{"formula": "HfFeGe", "sg": "I4/mmm", "xc": "r2SCAN+rVV10", "net magnetic moment [μB/atom]": 0.9}
{"formula": "Hf2CrRh(110)", "sg": "P4/mmm", "case": "4.5-Å-thick slab", "xc": "DFT-r2SCAN", "net magnetic moment [μB/atom]": 0.8}